Calculated properties

formula	case	functional	remark	result
amorphous Al2O3 with 7.2 OH per nm²	surface Al atom (bonded to 4 O, and to F of the adsorbate; 2.4 Å below the adsorbate-free surface's top heavy atom) beside intact adsorbed MoF6, coverage 0.90 per nm²	HSE06 ΔSCF on r²SCAN+rVV10 geometries	its lab check passed, but had no case like this; one small patch, and a learned potential made the glass; the surface is metastable, as it has a lower form; includes a rearrangement of the slab; its calibration, in a metal, may not carry over; at best metastable, as a reacted form is lower; a bond of the surface opens	aluminum 2p3/2 ionisation energy referred to the adsorbate-free surface's vacuum level after calibration against a single measured line 80.20 eV
amorphous In-Ga-O with In:Ga = 1:5	O atom (bonded to 2 In and 2 Ga; 3.66 Å from the defect) at an O vacancy (charge +2; the missing O was bonded to 3 Ga; nearest metals Ga at 2.0 Å, Ga at 2.1 Å, Ga at 2.5 Å, In at 3.0 Å and Ga at 3.3 Å)	LAK on r²SCAN geometries	such values missed their lab check; a learned potential made the glass	¹⁷O quadrupolar coupling constant C_Q 1.71 MHz
Si(100)-(2×1) with one OH and one H coadsorbed on each dimer in a non-alternating arrangement along the row	C atom (in C9H24HfN3; bonded to 2 H, N and C; one of 3 alike) of the adsorbed product of the step O-H* + Hf(NEtMe)4 → O-Hf(NEtMe)3* + HNEtMe, 0.85 nm⁻² coverage	PBEsol ΔSCF on r²SCAN+rVV10 geometries	not checked against measurements; the product may have lower forms	C 1s binding energy shift relative to C bonded to 2 H, N and C in gas-phase Hf(NEtMe)4 -0.82 eV
clean Ga-adatom GaN(0001)-(2×2) surface	reaction SiH4(g) → SiH3* + H* (dissociative adsorption; SiH3 goes to the Ga adatom and H to the Ga rest atom) at an adatom and the nearest rest atom (bare Ga and bare Ga), in-plane supercell area 1.05 nm²	ωB97M-V//r²SCAN+rVV10	not checked against measurements	energy of adsorption before reaction, with negative values for bound states -0.58 eV